Simulation summary

HSE06 predicts that the $\mathrm{Fe_{Ga}}$-$\mathrm{O_{N}}$ complex in hexagonal GaN (charge +1, spin 5/2, about Cs symmetry, nucleus: Fe with 3 N at 1.94 Å and 1 O at 2.03 Å, part of the defect and with the most spin) (remark: transition-metal guests' couplings missed their lab check; the orbital term is left out, and may be large) has an isotropic component of the ⁵⁷Fe A tensor of -13.9 MHz and an iron-57 axial hyperfine constant (A∥ − A$_{iso}$)/2 of -0.09 MHz.